Calculated properties

compound & space group & system & method & remark & result \\
\hline
IGZO & R3m & substitutional bismuth impurity at the indium site, 1 in every 4 substituted & DFT-HSE06 & - & unit-cell parameter a 3.359 Å; c-axis length 25.74 Å; mean dopant-site bond length (CN = 6) 2.334 Å; change in cell volume per atom 2.734 % \\
S4Sc3 & P-1 & substitutional tellurium impurity at the sulfur site (5-fold site), 1 in every 16 substituted & rev-vdW-DF2 & - & electronic DOS in a window of about ±0.4 eV centered on the Fermi energy 0.337 states/eV per atom \\
(10-10) Mg3Rh4Ti surface & R-3m & 6.3 Å thick layer & DFT-PBEsol & - & calculated energy band gap 0.00 eV \\
(110) BaBiCu surface & I4_1md & 6.6 Å thick layer & MACE-MPA-0 (machine-learned potential) & - & surface formation energy 0.45 J m-2 \\
(10-10) N2NbTa surface & P-62m & 5.9 Å thick layer & r2SCAN+SOC & doubtful & electronic DOS in a window of about ±0.2 eV centered on the Fermi energy 0.570 states/eV per atom \\
Hf2Se8TaZr & Pm & isolated sheet, 1L & r2SCAN+D3(BJ) & - & E_form -1.29 eV/atom \\
HgS3TeZn3 & Cm & neutral mercury-site vacancy, cell size N_atoms = 32 & DFT-PBEsol & doubtful & net spin magnetic moment per cell 0.300 μB; largest local spin magnetic moment μ_spin 0.048 μB \\
(10-10) B3Os2 surface & P6_3/mmc & 10.1 Å thick layer & BEEF-vdW & - & work function 5.42 eV \\
Co2Al & Cmmm & - & OFR2 & doubtful: it includes the strain energy of another functional's geometry & E_form -0.34 eV/atom \\
FePtCu & Imm2 & - & HISS & - & calculated energy band gap 0.00 eV \\
Zr2PtGe2 & P4/mbm & (100) surface, 6.5 Å film & PET-OMat-S (machine-learned potential) & - & surface formation energy 1.49 J m-2 \\
GeIr2LaP & P4/nmm & - & HISS+SOC & - & calculated energy band gap 0.00 eV \\
AlClS & - & neutral antisite chlorine on the sulfur sublattice in a sheet, cell size N_atoms = 36 & mBEEF & doubtful & net spin magnetic moment per cell 0.500 μB; largest local spin magnetic moment μ_spin 0.011 μB \\
ZrNi8Zn3 & P3m1 & Al substituting for Zn (next to 12 Ni, 1 Zn and 3 Zr), 1 in 9 & DFT-PBEsol & - & energy of substitution -0.76 eV \\
HfPd2Sn & - & (110)-oriented film, approximately 9 Å thick, with Zr on the outermost Hf sites & DFT (LDA) & - & electronic DOS in a window of about ±0.2 eV centered on the Fermi energy 0.666 states/eV per atom \\
(110) CsCl-type uranium antimonide surface & - & 10.4 Å thick layer & rVV10 & - & electronic DOS in a window of about ±0.2 eV centered on the Fermi energy 1.678 states/eV per atom; spin polarization around the Fermi energy 81.55 %; largest local spin magnetic moment μ_spin 2.643 μB \\